{"formula": "a-In-Zn-O (cation ratio In:Zn = 2:1)", "case": "In atom (bonded to 6 O; 3.84 Å from the defect) at an O vacancy (charge +2; the missing O was bonded to 3 In and 1 Zn; nearest metals In at 2.0 Å, Zn at 2.4 Å, In at 2.5 Å, In at 2.6 Å and Zn at 3.2 Å)", "xc": "r2SCAN", "remark": "such values missed their lab check, which had only other elements; a learned potential made the glass", "quadrupole coupling C_Q of ¹¹⁵In [MHz]": 177, "field-gradient asymmetry η": 0.21}
{"formula": "amorphous In-Ga-Zn oxide (In:Ga:Zn = 3:2:1)", "case": "In atom (bonded to 6 O at 2.07 to 2.48 Å), defect-free, quenched sample 5", "xc": "HSE06 on r2SCAN geometries", "remark": "such values missed their lab check, which had only other elements; a learned potential made the glass", "quadrupole coupling C_Q of ¹¹⁵In [MHz]": 296}